Simulation summary

We ran r2SCAN+U on Cs₂Cu₂NiF₆ (C2/m, no. 12) and found that its electron band mass is 0.69 mₑ. When SrCr(PO₄)₂ (P1̄, no. 2) is calculated with r2SCAN+U, the mh* (2° from a) is 2.0 mₑ and the effective hole mass along a direction tilted 12° from the c axis is 6.0 mₑ. We ran r2SCAN on Sn-119 Moessbauer spectrometry of Sc₄Ru₂PtSn (R3̄m, no. 166) and found that its δIS (Sn, rel. to CaSnO₃ or SnO₂) is 1.75 mm/s, its QS(Sn) is -0.02 mm/s, its electric field gradient Vzz at Sn is 0.184 ×10²¹ V/m² and its ηQ(Sn) is 0.00. We ran r2SCAN on Co₂Ni₈Pt (C2/m, no. 12) and found that its elastic stiffness C44 is 151 GPa, its elastic stiffness C55 is 79.9 GPa, its elastic stiffness C66 is 144 GPa, its elastic stiffness C15 is -22.3 GPa, its elastic stiffness C25 is -10.5 GPa and its elastic stiffness C35 is 27.8 GPa. When Cu₆Zn₅Ge (P2/m, no. 10) is calculated with r2SCAN, the shear elastic modulus is 31.3 GPa, the modulus of elasticity in tension is 86.8 GPa, the negative ratio of transverse to axial strain is 0.39, the ρ_calc is 8.54 g/cm^3, the bulk modulus is 129 GPa and the universal anisotropy index (5G_V/GR + KV/KR − 6) is 8.2. When BiCdSe₂Br (Pnma, no. 62) is calculated with HSE06, the calculated band gap is 2.20 eV. We ran r2SCAN on MnRh₃Al₂ (P4/mmm, no. 123) and found that its mean Bader atomic volume of manganese is 10.4 Å3, its mean Bader atomic volume of rhodium is 20.1 Å3 and its mean Bader atomic volume of aluminum is 5.1 Å3. We ran r2SCAN+rVV10 on Cs₂Cu₂CrTe₄ (C2/m, no. 12) and found that its N(EF) is 0.30 per eV per atom.